First-principles data

| Compound | Space group | Functional | Result |
|---|---|---|---|
| orthorhombic Pt5 Y3 | Cmcm, No. 63 | r2SCAN | average QTAIM charge of Y 1.81 e; average QTAIM charge of Pt -1.09 e |
| PtIn6Bi2 | P-62m | r2SCAN+rVV10 | average QTAIM charge of Pt -1.32 e; average QTAIM charge of In 0.33 e; average QTAIM charge of Bi -0.34 e |
| tetragonal Fe1 Pd2 Pt5 | I4/mmm, No. 139 | r2SCAN | average QTAIM charge of Fe 1.07 e; average QTAIM charge of Pd 0.09 e; average QTAIM charge of Pt -0.25 e |
| rhombohedral Cr1 La6 O12 | R-3, No. 148 | r2SCAN | average QTAIM charge of La 2.13 e; average QTAIM charge of Cr 2.30 e; average QTAIM charge of O -1.25 e |
| tetragonal Ba2 Ga1 Pd4 Sn3 | P-4m2, No. 115 | r2SCAN | average QTAIM charge of Ba 1.28 e; average QTAIM charge of Pd -0.82 e; average QTAIM charge of Ga 0.18 e; average QTAIM charge of Sn 0.18 e |
| tetragonal Au1 La2 P4 Pd3 | P-4m2, No. 115 | r2SCAN | average QTAIM charge of La 1.67 e; average QTAIM charge of Pd -0.32 e; average QTAIM charge of Au -0.40 e; average QTAIM charge of P -0.50 e |
| trigonal Cd1 F6 Hg1 Ni1 | P-31c, No. 163 | r2SCAN+U | average QTAIM charge of Hg 1.34 e; average QTAIM charge of Cd 1.54 e; average QTAIM charge of Ni 1.50 e; average QTAIM charge of F -0.73 e |
| monoclinic O12 S3 Sb2 | P2_1/c, No. 14 | r2SCAN | average QTAIM charge of Sb 2.20 e; average QTAIM charge of S 4.07 e; average QTAIM charge of O -1.38 e |
| tetragonal Al2 Au1 Pt1 Sr1 | P4/nmm, No. 129 | r2SCAN | average QTAIM charge of Sr 1.41 e; average QTAIM charge of Pt -3.08 e; average QTAIM charge of Au -1.69 e; average QTAIM charge of Al 1.68 e |
| trigonal Mg1 Y2 Zn6 | P-3m1, No. 164 | r2SCAN | average QTAIM charge of Y 1.56 e; average QTAIM charge of Mg 1.44 e; average QTAIM charge of Zn -0.76 e |
| orthorhombic Ag1 La3 Si2 | Pnma, No. 62 | r2SCAN | average QTAIM charge of La 1.29 e; average QTAIM charge of Ag -0.79 e; average QTAIM charge of Si -1.55 e |
| hexagonal Cu2 In3 Sc3 | P-62m, No. 189 | r2SCAN | average QTAIM charge of Sc 1.50 e; average QTAIM charge of Cu -1.21 e; average QTAIM charge of In -0.69 e |
| rhombohedral Ce1 S1 Te1 Tl1 | R3m, No. 160 | r2SCAN+rVV10 | average QTAIM charge of Tl 0.51 e; average QTAIM charge of Ce 1.78 e; average QTAIM charge of Te -1.04 e; average QTAIM charge of S -1.25 e |
| orthorhombic Ni1 Rh4 V3 | Pmma, No. 51 | r2SCAN | average QTAIM charge of V 1.10 e; average QTAIM charge of Ni -0.11 e; average QTAIM charge of Rh -0.80 e |
| monoclinic Ag2 Cr2 Pd1 S6 | C2/m, No. 12 | r2SCAN | average QTAIM charge of Ag 0.41 e; average QTAIM charge of Pd 0.61 e; average QTAIM charge of Cr 1.41 e; average QTAIM charge of S -0.71 e |
| triclinic Ag4 F7 In1 | P-1, No. 2 | r2SCAN | average QTAIM charge of Ag 0.74 e; average QTAIM charge of In 2.21 e; average QTAIM charge of F -0.74 e |